DFT results

When Zr3Se (Cmcm, orthorhombic) is calculated with vdW-DF-cx, the ΔE_f is -0.74 eV per atom. When La2ScAlSe6 (Fm-3m, cubic) is calculated with revTPSS (remark: doubtful: it includes the strain energy of another functional's geometry), the ΔE_f is -1.44 eV per atom.